First-principles data

MgZnO2 (Pmc21) with Ce on 12.5% of the Mg sites (2.6×10²¹ cm⁻³), ordered alloy, periodic array of neutral dopants, at the undoped r2SCAN lattice, no spin-orbit coupling by LAK on r2SCAN geometries (remark: not checked against measurements) → mean energy of the second-lowest majority-spin Ce f level in the conduction band (above the valence band edge) 4.45 eV, bottom of the second-lowest majority-spin Ce f level in the conduction band (above the valence band edge) 4.09 eV, top of the second-lowest majority-spin Ce f level in the conduction band (above the valence band edge) 4.61 eV, filling of the second-lowest majority-spin Ce f level in the conduction band 23 %, share on Ce of the second-lowest majority-spin Ce f level in the conduction band 62 %
initial complex of RuH₂Cl₂ with AlH₃ on the gas-phase ligand-exchange pathway to RuH₃Cl + AlH₂Cl, S = 1 by ωB97X-D3(BJ) → molar entropy at 298 K and 1 bar referenced to the isolated reactants -146.8 J/(mol K), internuclear distance R(Ru–Al) of the additional bond between the two reactant fragments 2.31 Å, Ru-Al Mayer bond order (extra bond between the reactants) 0.81, internuclear distance R(Ru–H) of the additional bond between the two reactant fragments 1.93 Å, Ru-H Mayer bond order (extra bond between the reactants) 0.33, internuclear distance R(H–Al) of the additional bond between the two reactant fragments 1.81 Å
C-type yttrium sesquioxide, v(O)-Zr(Y), charge +1, on the Y site with 6 O at 2.25 to 2.33 Å, atom: Y with 5 O at 2.23 to 2.29 Å, 2.3 Å from the defect by DFT-r2SCAN → ground-state q_Bader(Y) 2.08 e, Y Bader charge variation ΔQ with respect to the perfect lattice -0.13 e
pristine rhodium (111) substrate, C atom (bonded to H, 2 C and Ru; C-C 1.41 to 1.43 Å, C-Ru 2.27 Å; one of 5 alike) of intact adsorbed RuCp2, coverage = 1.01/nm2 by RPBE ΔSCF on r2SCAN+rVV10 geometries (remark: its lab check passed, but had no case like this; partly dissociated, with a bond stretched by over 18%; at best metastable, as a reacted form is lower) → C 1s core-level binding energy (CLBE, Fermi-level reference, aligned to one measured peak) 284.47 eV
aluminium nitride, Ir(Al), charge -2, spin 1, about C3v symmetry, nucleus: N with 4 Al at 1.87 to 1.92 Å, 3.44 Å from the atom with the most spin, mean of 6 alike by PBEsol on HSE06 geometries → ¹⁴N isotropic hyperfine coupling constant 0.77 MHz, ¹⁴N anisotropic hyperfine constant b (A∥ = a + 2b) 0.28 MHz, ¹⁴N quadrupole coupling constant e²qQ/h -0.16 MHz, Voronoi spin population of the atom 0.011 electrons
Ru diffusion in Cu (bulk) by RPBE (remark: the same calculation in r2SCAN missed its lab check) → substitutional Ru energy relative to the most stable Ru site there 0.00 eV, energy of the Ru_Cu–V_Cu pair relative to the most stable Ru state there 0.98 eV
a-InGaZnO (In:Ga:Zn = 2:3:1), O atom (bonded to 3 Ga; 3.60 Å from the defect) at interstitial H (charge +1; as a hydroxyl; nearest metals Ga at 2.5 Å, Ga at 2.6 Å, Ga at 2.6 Å, Zn at 2.7 Å and In at 2.8 Å) by HSE06 on r2SCAN geometries (remark: such values missed their lab check; a learned potential made the glass) → ¹⁷O quadrupole coupling constant (C_Q) 4.59 MHz
monoclinic ZrO2 (P21/c), N on O's site next to Si on Zr's site, in its lowest form at each charge by DD-r2SCAN (remark: not checked against measurements) → lowest principal value of the defect elastic dipole, q = +3, Fermi energy at the valence-band maximum (expansion positive) -9.2 eV, middle eigenvalue of the elastic dipole tensor, charge state +3, E_F at the valence band maximum (positive for lattice expansion) -1.6 eV, largest principal value of the elastic dipole tensor in charge state +3 with the Fermi level at the VBM (positive for lattice expansion) 0.1 eV